Simulation summary

DFT (PBEsol) run on Ti8Ta2C5 (P-1), V substituting for Ti (site 2 of 4), 1 in 16 finished: density of states within about 0.4 eV of the Fermi energy = 0.651 states/eV per atom
r2SCAN meta-GGA run on Au4 Ca3 Sn1 (R3̄m), substitutional In on the Au site (14-fold site), 1/16 substitution finished: density of states within about 0.4 eV of the Fermi energy = 0.375 states/eV per atom
r2SCAN meta-GGA run on C7 Cr3 Ta4 (R3), substitutional F on the C site (site 3 of 3), 14.3% F-doped finished: density of states within about 0.4 eV of the Fermi energy = 0.317 states/eV per atom, spin polarization near the Fermi level = 7.77 %, total spin magnetic moment of the cell = 6.402 μ_B, maximum site-projected spin moment = 2.135 μ_B
optB88-vdW run on Pd3Cu3Ga2 (Pmmm), neutral Cu vacancy (next to 4 Cu, 4 Ga and 4 Pd), 32-atom cell finished: density of states within about 0.4 eV of the Fermi energy = 0.289 states/eV per atom
r²SCAN+rVV10 run on As4 Co4 Fe2 Mn1 Ta1 (Pm) finished: density of states within about 0.4 eV of the Fermi energy = 0.512 states/eV per atom, spin polarization near the Fermi level = -9.73 %, maximum site-projected spin moment = 3.711 μ_B
AM05 run on Ge1 Sb1 V6 (Pm3̄), substitutional Si on the Ge site, 1/4 substitution finished: density of states within about 0.4 eV of the Fermi energy = 1.141 states/eV per atom
HISS run on Cu1 Ga1 Mg4 (I422) finished: density of states within about 0.4 eV of the Fermi energy = 0.305 states/eV per atom
r2SCAN meta-GGA run on Ir1 Mg6 Pd2 (P3̄m1), neutral Mg monovacancy (next to 1 Ir, 3 Mg and 3 Pd), calculated in a cell of 36 atoms finished: density of states within about 0.4 eV of the Fermi energy = 0.377 states/eV per atom
HISS run on Ti1 V7 (R3̄m) finished: density of states within about 0.4 eV of the Fermi energy = 1.209 states/eV per atom
HSEsol run on C3 Ge3 Si4 Sn2 (P1), neutral Si monovacancy (site 4 of 4), calculated in a cell of 24 atoms finished: density of states within about 0.4 eV of the Fermi energy = 0.139 states/eV per atom
DFT (PBEsol) run on Fe1 Ga5 U1 (P4/mmm), neutral Ga monovacancy (12-fold site), calculated in a cell of 28 atoms finished: density of states within about 0.4 eV of the Fermi energy = 1.072 states/eV per atom, spin polarization near the Fermi level = 30.33 %, total spin magnetic moment of the cell = 5.662 μ_B, maximum site-projected spin moment = 1.501 μ_B
DFT-LDA run on BaFe4Sb12 (Im-3), Os substituting for Fe, 1 in 8 finished: density of states within about 0.4 eV of the Fermi energy = 0.778 states/eV per atom, spin polarization near the Fermi level = -31.64 %, total spin magnetic moment of the cell = 3.319 μ_B, maximum site-projected spin moment = 0.522 μ_B